DFT results

[HSE06 on r²SCAN geometries] amorphous In-Ga-Zn oxide (In:Ga:Zn = 2:1:1), H atom (neighbours In at 1.75 Å (which has 5 O), In at 1.88 Å (5 O); nearest O at 2.46 and 2.61 Å) at interstitial H (charge -1; as H on metal; nearest metals In at 1.8 Å, In at 1.9 Å, Ga at 2.8 Å, In at 3.4 Å and Ga at 3.5 Å) (remark: such values missed their lab check, which had only other elements; a learned potential made the glass; usually not the lowest form at this charge): quadrupole coupling C_Q of ²H = 0.080 MHz, field-gradient asymmetry η = 0.24
[a mean-field microkinetic model on optB88-vdW//rev-vdW-DF2 (worse than guessing on published processes)] Ru(PF3)5/NH3 thermal ALD process for Ru on Ru(0001), doses: 10 Pa for 2 s then 100 Pa for 10 s, with 5 s purges (remark: this model missed its lab check; no growth of Ru; that may be false, as this functional puts deposition too far uphill): net Ru growth per cycle (100 °C) = 0.00 atoms/nm², net Ru growth per cycle (200 °C) = 0.00 atoms/nm², net Ru growth per cycle (300 °C) = 0.00 atoms/nm², net Ru growth per cycle (400 °C) = 0.00 atoms/nm²